Li2TlBi (P63/mmc) by r2SCAN+rVV10 -> cell volume per atom 22.5 Å^3/atom